r²SCAN run on amorphous InGaO_x (In/Ga = 2/1), O atom (bonded to 2 In and 1 Ga; 3.59 Å from the defect) at an O vacancy (charge 0; the missing O was bonded to 4 In; nearest metals In at 1.8 Å, In at 2.1 Å, In at 2.3 Å, In at 2.7 Å and Ga at 3.7 Å) (remark: such values missed their lab check; a learned potential made the glass) finished: C_Q (e²qQ/h) of ¹⁷O = 5.41 MHz, η (EFG) = 0.23
LAK on r2SCAN geometries run on amorphous 2:1:3 indium-gallium-zinc oxide, O atom (neighbours Ga at 1.87 Å (which has 4 O), Zn at 2.03 Å (4 O), In at 2.06 Å (3 O), Zn at 2.17 Å (4 O); 3.27 Å from the defect) at an O vacancy (charge +2; the missing O was bonded to 2 In and 2 Zn; nearest metals In at 2.4 Å, In at 2.4 Å, Zn at 2.6 Å, Zn at 3.4 Å and Zn at 3.5 Å) (remark: such values missed their lab check; a learned potential made the glass) finished: C_Q (e²qQ/h) of ¹⁷O = -3.51 MHz, η (EFG) = 0.41
LAK on r2SCAN geometries run on amorphous InZnO_x (In/Zn = 1/2), O atom (bonded to 1 In and 3 Zn; to 1 In and 4 Zn without the defect; 3.54 Å from the defect) at an O vacancy holding one H (charge +1; as H on metal; the missing O was bonded to 4 Zn; nearest metals Zn at 1.9 Å, Zn at 1.9 Å, Zn at 2.4 Å, Zn at 3.1 Å and Zn at 3.2 Å) (remark: such values missed their lab check; a learned potential made the glass) finished: C_Q (e²qQ/h) of ¹⁷O = -2.20 MHz
r²SCAN run on amorphous InGaO_x (In/Ga = 1/5), O atom (bonded to 1 In and 2 Ga; 3.86 Å from the defect) at interstitial H (charge -1; as H on metal; nearest metals In at 1.8 Å, In at 2.0 Å, Ga at 2.8 Å, Ga at 2.8 Å and In at 3.2 Å) (remark: such values missed their lab check; a learned potential made the glass; usually not the lowest form at this charge; includes a lasting rearrangement of the glass) finished: C_Q (e²qQ/h) of ¹⁷O = 6.56 MHz, η (EFG) = 0.12
r²SCAN run on amorphous 2:1:2 indium-gallium-zinc oxide, O atom (bonded to 2 In, 1 Ga and 1 Zn at 1.82 to 2.53 Å), defect-free, quenched sample 5 (remark: such values missed their lab check; a learned potential made the glass) finished: C_Q (e²qQ/h) of ¹⁷O = 2.83 MHz, η (EFG) = 0.15
r²SCAN run on amorphous In-Zn oxide (In:Zn = 5:1), O atom (bonded to 3 In at 2.03 to 2.16 Å), defect-free, quenched sample 5 (remark: such values missed their lab check; a learned potential made the glass) finished: C_Q (e²qQ/h) of ¹⁷O = 4.42 MHz, η (EFG) = 0.46
HSE06 on r2SCAN geometries run on a-InGaZnO4 cooled at a rate of 3 × 10¹² K/s, O atom (bonded to 2 Ga and 2 Zn at 1.88 to 2.09 Å), defect-free, quenched sample 6 (remark: such values missed their lab check; a learned potential made the glass) finished: C_Q (e²qQ/h) of ¹⁷O = 1.79 MHz
LAK on r2SCAN geometries run on amorphous 3:2:1 indium-gallium-zinc oxide, O atom (bonded to 1 In and 2 Ga; 2.69 Å from the defect) at interstitial H (charge +1; as a hydroxyl; nearest metals Ga at 2.3 Å, Zn at 2.5 Å, Ga at 2.7 Å, In at 2.7 Å and Ga at 3.0 Å) (remark: such values missed their lab check; a learned potential made the glass) finished: C_Q (e²qQ/h) of ¹⁷O = 5.23 MHz
r²SCAN run on amorphous In-Ga-Zn oxide (In:Ga:Zn = 2:3:1), O atom (bonded to 1 In, 1 Ga and 2 Zn; 3.26 Å from the defect) at an O vacancy (charge 0; the missing O was bonded to 1 In, 1 Ga and 1 Zn; nearest metals In at 1.8 Å, Ga at 2.0 Å, Zn at 2.2 Å, In at 3.3 Å and In at 3.5 Å) (remark: such values missed their lab check; a learned potential made the glass; includes a lasting rearrangement of the glass) finished: C_Q (e²qQ/h) of ¹⁷O = -2.88 MHz, η (EFG) = 0.74
r²SCAN run on amorphous 1:4:1 indium-gallium-zinc oxide, O atom (bonded to 1 In and 2 Ga; 3.23 Å from the defect) at an O vacancy (charge +2; the missing O was bonded to 2 Ga and 1 Zn; nearest metals Ga at 2.2 Å, Zn at 2.5 Å, Ga at 2.9 Å, Ga at 3.0 Å and Ga at 3.2 Å) (remark: such values missed their lab check; a learned potential made the glass; includes a lasting rearrangement of the glass; the sign means little, as η is near 1) finished: C_Q (e²qQ/h) of ¹⁷O = -3.41 MHz, η (EFG) = 0.98
LAK on r2SCAN geometries run on amorphous InGaO_x (In/Ga = 3/1), O atom (bonded to 3 In and 1 Ga; 4.00 Å from the defect) at interstitial H (charge +1; as a hydroxyl; nearest metals In at 2.6 Å, Ga at 2.6 Å, Ga at 2.7 Å, In at 2.9 Å and In at 2.9 Å) (remark: such values missed their lab check; a learned potential made the glass) finished: C_Q (e²qQ/h) of ¹⁷O = 1.44 MHz
r²SCAN run on amorphous GaZnO_x (Ga/Zn = 1/1), O atom (bonded to 2 Ga and 2 Zn at 1.85 to 2.36 Å), defect-free, quenched sample 4 (remark: such values missed their lab check; a learned potential made the glass) finished: C_Q (e²qQ/h) of ¹⁷O = 3.64 MHz, η (EFG) = 0.84
r²SCAN run on amorphous GaZnO_x (Ga/Zn = 2/1), O atom (bonded to 3 Ga; 2.22 Å from the defect) at an O vacancy with one H 2.6 Å away (charge -1; as H on metal; the missing O was bonded to 3 Ga; the metals nearest to the vacant site are Ga at 1.4 Å, Ga at 1.6 Å, Ga at 2.2 Å, Ga at 3.4 Å and Zn at 3.4 Å) (remark: such values missed their lab check; a learned potential made the glass; metals trap two of the electrons) finished: C_Q (e²qQ/h) of ¹⁷O = 6.18 MHz, η (EFG) = 0.49
r²SCAN run on amorphous In-Ga-Zn oxide (In:Ga:Zn = 1:2:1), O atom (bonded to 2 Ga and 1 Zn; 3.09 Å from the defect) at interstitial H (charge -1; as a hydroxyl; nearest metals Zn at 2.5 Å, Zn at 2.5 Å, Ga at 2.6 Å, Ga at 2.6 Å and Ga at 2.9 Å) (remark: such values missed their lab check; a learned potential made the glass; metals trap two of the electrons, and in HSE06 such forms are almost never as stable as charge +1; includes a lasting rearrangement of the glass) finished: C_Q (e²qQ/h) of ¹⁷O = 6.13 MHz, η (EFG) = 0.60
HSE06 on r2SCAN geometries run on amorphous InGaO_x (In/Ga = 1/2), O atom (bonded to 1 In and 2 Ga; 2.96 Å from the defect) at an O vacancy holding one H (charge -1; as H on metal; the missing O was bonded to 3 Ga; nearest metals Ga at 1.6 Å, Ga at 2.1 Å, Ga at 2.9 Å, In at 3.1 Å and In at 3.4 Å) (remark: such values missed their lab check; a learned potential made the glass; metals trap two of the electrons, and in HSE06 such forms are almost never as stable as charge +1; includes a lasting rearrangement of the glass; the sign means little, as η is near 1) finished: C_Q (e²qQ/h) of ¹⁷O = 3.60 MHz
HSE06 on r2SCAN geometries run on amorphous GaZnO_x (Ga/Zn = 5/1), O atom (bonded to 3 Ga; 3.30 Å from the defect) at an O vacancy (charge 0; the missing O was bonded to 3 Ga and 1 Zn; nearest metals Ga at 1.4 Å, Ga at 1.8 Å, Zn at 2.6 Å, Ga at 2.8 Å and Ga at 3.5 Å) (remark: such values missed their lab check; a learned potential made the glass; includes a lasting rearrangement of the glass) finished: C_Q (e²qQ/h) of ¹⁷O = 7.11 MHz
r²SCAN run on amorphous InZnO_x (In/Zn = 1/1), O atom (bonded to 2 In and 2 Zn at 1.99 to 2.20 Å), defect-free, quenched sample 5 (remark: such values missed their lab check; a learned potential made the glass) finished: C_Q (e²qQ/h) of ¹⁷O = -3.29 MHz, η (EFG) = 0.32
LAK on r2SCAN geometries run on non-crystalline In2O3, O atom (bonded to 3 In; to 4 In without the defect; 3.14 Å from the defect) at an O vacancy holding two H (charge 0; as two H on metals; the missing O was bonded to 3 In; nearest metals In at 2.2 Å, In at 2.3 Å, In at 2.4 Å, In at 3.2 Å and In at 3.2 Å) (remark: such values missed their lab check; a learned potential made the glass) finished: C_Q (e²qQ/h) of ¹⁷O = 2.89 MHz
HSE06 on r2SCAN geometries run on amorphous InZnO_x (In/Zn = 1/5), O atom (bonded to 1 In and 3 Zn; 3.13 Å from the defect) at an O vacancy with one H 2.2 Å away (charge -1; as H on metal; the missing O was bonded to 4 Zn; the metals nearest to the vacant site are Zn at 1.6 Å, Zn at 1.6 Å, Zn at 1.9 Å, Zn at 2.3 Å and Zn at 3.4 Å) (remark: such values missed their lab check; a learned potential made the glass; it may ionize in a larger cell; metals trap two of the electrons, and in HSE06 such forms are almost never as stable as charge +1) finished: C_Q (e²qQ/h) of ¹⁷O = -2.42 MHz
HSE06 on r2SCAN geometries run on amorphous Ga-Zn oxide (Ga:Zn = 1:2), O atom (bonded to 1 Ga and 2 Zn at 1.81 to 1.96 Å), defect-free, quenched sample 6 (remark: such values missed their lab check; a learned potential made the glass) finished: C_Q (e²qQ/h) of ¹⁷O = 3.81 MHz
HSE06 on r2SCAN geometries run on amorphous InGaO_x (In/Ga = 1/1), O atom (bonded to 2 In and 1 Ga; 3.07 Å from the defect) at an O vacancy (charge 0; the missing O was bonded to 3 In and 1 Ga; nearest metals Ga at 1.5 Å, In at 2.0 Å, In at 2.4 Å, In at 2.5 Å and Ga at 3.5 Å) (remark: such values missed their lab check; a learned potential made the glass) finished: C_Q (e²qQ/h) of ¹⁷O = 3.97 MHz
LAK on r2SCAN geometries run on amorphous Ga-Zn oxide (Ga:Zn = 1:5), O atom (bonded to 4 Zn; 3.61 Å from the defect) at an O vacancy with one H 2.5 Å away (charge -1; as H on metal; the missing O was bonded to 1 Ga and 3 Zn; the metals nearest to the vacant site are Ga at 1.6 Å, Zn at 1.6 Å, Zn at 1.7 Å, Zn at 2.5 Å and Ga at 3.2 Å) (remark: such values missed their lab check; a learned potential made the glass; metals trap two of the electrons, and in HSE06 such forms are almost never as stable as charge +1) finished: C_Q (e²qQ/h) of ¹⁷O = 2.21 MHz
r²SCAN run on amorphous InZnO_x (In/Zn = 2/1), O atom (bonded to 3 In and 1 Zn at 2.04 to 2.27 Å), defect-free, quenched sample 8 (remark: such values missed their lab check; a learned potential made the glass) finished: C_Q (e²qQ/h) of ¹⁷O = 2.23 MHz, η (EFG) = 0.23
r²SCAN run on amorphous InZnO_x (In/Zn = 1/3), O atom (bonded to 2 In and 2 Zn; 3.26 Å from the defect) at an O vacancy with one H 2.4 Å away (charge -1; as H on metal; the missing O was bonded to 1 In and 3 Zn; the metals nearest to the vacant site are In at 1.7 Å, Zn at 1.8 Å, Zn at 2.0 Å, Zn at 2.3 Å and In at 3.3 Å) (remark: such values missed their lab check; a learned potential made the glass; it may ionize in a larger cell; metals trap two of the electrons, and in HSE06 such forms are almost never as stable as charge +1) finished: C_Q (e²qQ/h) of ¹⁷O = -2.18 MHz, η (EFG) = 0.80
LAK on r2SCAN geometries run on non-crystalline Ga2O3, O atom (bonded to 3 Ga; 3.00 Å from the defect) at an O vacancy (charge 0; the missing O was bonded to 3 Ga; nearest metals Ga at 1.6 Å, Ga at 1.8 Å, Ga at 2.1 Å, Ga at 3.1 Å and Ga at 3.3 Å) (remark: such values missed their lab check; a learned potential made the glass) finished: C_Q (e²qQ/h) of ¹⁷O = 5.06 MHz
LAK on r2SCAN geometries run on amorphous 5:1:3 indium-gallium-zinc oxide, O atom (bonded to 1 In, 1 Ga and 2 Zn; 3.21 Å from the defect) at an O vacancy (charge 0; the missing O was bonded to 2 In and 2 Zn; nearest metals Zn at 1.6 Å, Zn at 1.7 Å, In at 2.0 Å, In at 2.3 Å and Ga at 3.3 Å) (remark: such values missed their lab check; a learned potential made the glass; the structure isn't a minimum in HSE06) finished: C_Q (e²qQ/h) of ¹⁷O = -2.73 MHz